First-principles data

With HSEsol, we obtain for ordered AlSb₀.₅As₀.₅ (I-42d, tetragonal) a calculated Eg (direct) of 1.74 eV, a calculated E_gap with SO coupling of 1.59 eV, a density of 4.09 g/cc and a formation energy ΔEcp relative to the most competing phases of 17 meV/atom.
Calculations on InTlP₂ (I-42d, tetragonal) with r2SCAN+rVV10 yield a calculated Eg (direct) of 0.11 eV.
Calculations on Bi₂Ge₃O₉ (P6₃/m, hexagonal) with r2SCANh yield a calculated Eg (direct) of 4.56 eV, a calculated E_gap with SO coupling of 4.40 eV, a density of 6.19 g/cc and a formation energy ΔEcp relative to the most competing phases of 20 meV/atom.
Calculations on Ba2InTaO6 (Fm-3m) with hybrid DFT (HSE06) yield a calculated Eg (direct) of 5.93 eV.
With hybrid DFT (HSE06), we obtain for tetragonal scheelite bismuth vanadate a calculated Eg (direct) of 3.37 eV and a calculated E_gap with SO coupling of 3.09 eV.
With hybrid DFT (HSE06), we obtain for NaRuO3 (Pn-3) a calculated Eg (direct) of 1.89 eV.
With HSE06+D3, we obtain for CuI (copper(I) iodide) (Pnma, orthorhombic) a calculated Eg (direct) of 2.71 eV, a calculated E_gap with SO coupling of 2.52 eV, a density of 6.32 g/cc and a formation energy ΔEcp relative to the most competing phases of 21 meV/atom. In the lab, CuI (F-43m) shows a band gap of 3.1 eV (approximate value). In the lab, CuI (cubic, F-43m) shows a density of 5.62 g/cm³. In the lab, CuI (sphalerite, F-43m) shows a band gap of 3.06 eV (298 K).
With hybrid DFT (HSE06), we obtain for ordered Hg₀.₂₅Cd₀.₇₅Te (I-42m, tetragonal) a calculated Eg (direct) of 1.15 eV and a calculated E_gap with SO coupling of 0.85 eV. When Hg0.25Cd0.75Te (alloy, F-43m) is measured, the optical gap is 1.03 eV (film, electrodeposited, annealed at 300 C, optical absorption).
Calculations on Al₄ZnAs₄Te (I-4, tetragonal) with hybrid DFT (HSE06) yield a calculated Eg (direct) of 2.53 eV.
Calculations on YAlO₃ (yttrium orthoaluminate) (Pnma, orthorhombic) with hybrid DFT (HSE06) yield a calculated Eg (direct) of 7.45 eV, a calculated E_gap with SO coupling of 7.42 eV, a density of 5.37 g/cc and a formation energy ΔEcp relative to the most competing phases of 7 meV/atom. Experiment gives it a density of 5.35 g/cm³ (orthorhombic perovskite).
Calculations on GaRbSe₂ (I4/mcm, tetragonal) with hybrid DFT (HSE06) yield a calculated Eg (direct) of 3.24 eV, a calculated E_gap with SO coupling of 3.02 eV, a density of 4.49 g/cc and a formation energy ΔEcp relative to the most competing phases of 53 meV/atom.
With HSEsol, we obtain for SrAlBO4 (I-4) a calculated Eg (direct) of 6.38 eV, a calculated E_gap with SO coupling of 6.37 eV, a density of 3.64 g/cc and a formation energy ΔEcp relative to the most competing phases of 42 meV/atom.
With hybrid DFT (HSE06), we obtain for ordered Sn₀.₇₅Ge₀.₂₅O₂ (Immm, orthorhombic) a calculated Eg (direct) of 2.97 eV, a calculated E_gap with SO coupling of 2.97 eV, a density of 6.80 g/cc and a formation energy ΔEcp relative to the most competing phases of 35 meV/atom.
With hybrid DFT (HSE06), we obtain for Zn2P2S6 (R-3) a calculated Eg (direct) of 3.55 eV.
Calculations on MgSn(BO3)2 (R-3) with hybrid DFT (HSE06) yield a calculated Eg (direct) of 5.99 eV.
Calculations on NH₄Tl₃Ge₄Cl₁₂ (P1, triclinic) with hybrid DFT (HSE06) yield a calculated Eg (direct) of 3.55 eV.